Calculated properties

Calculations on La3MgZn in Cmcm with r²SCAN yield a bulk elastic modulus of 34 GPa.
Calculations on BaBiO(BO3) in No. 12 with r²SCAN yield a bulk elastic modulus of 52 GPa.
With r²SCAN, we obtain for VAgAl in No. 129 a bulk elastic modulus of 132 GPa.
With r²SCAN, we obtain for Y2Co2NiB6 in No. 65 a bulk elastic modulus of 206 GPa.
With r²SCAN, we obtain for ZrTi4Mn in No. 12 a bulk elastic modulus of 125 GPa.
Calculations on Tb2NiAs2 in No. 194 with r²SCAN yield a bulk elastic modulus of 103 GPa.
With r²SCAN, we obtain for C5A3 (Ca5Al6O14) a bulk elastic modulus of 112 GPa.
With r²SCAN, we obtain for Ca2GaGeN in No. 11 a bulk elastic modulus of 61 GPa.
Calculations on Mg3RuGa2 in No. 71 with r²SCAN yield a bulk elastic modulus of 77 GPa.
With r²SCAN, we obtain for Ag6Ga2Al3 in No. 166 a bulk elastic modulus of 97 GPa.
Calculations on Sr3Rh2Zn in No. 167 with r²SCAN yield a bulk elastic modulus of 47 GPa.
Calculations on Y3MgAl8 in R3m with r²SCAN yield a bulk elastic modulus of 81 GPa.
With r²SCAN, we obtain for ZrPdGa5 in No. 123 a bulk elastic modulus of 106 GPa.
With r²SCAN+rVV10, we obtain for Rb4CaBr6 in No. 167 a bulk elastic modulus of 16 GPa.
With r²SCAN+rVV10, we obtain for C12H12Br3N2Sb in No. 2 a bulk elastic modulus of 15 GPa.
Calculations on WCr4Ir in F-43m with r²SCAN yield a bulk elastic modulus of 279 GPa.